compound  case  method  remark  core-level W 4f7/2 binding energy (from the Fermi level, calibrated to one measured line) [eV]  core-level W 4f7/2 binding-energy shift (relative to the substrate's own line) [eV]
bare W(110) slab  surface W atom (bonded to 10 W, and to 2 N of the adsorbate; level with the adsorbate-free surface's top heavy atom; one of 2 alike) beside intact adsorbed N2, coverage 0.88 per nm²  PBEsol ΔSCF on r2SCAN+rVV10 geometries  its lab check passed, but had no case like this  31.50  0.11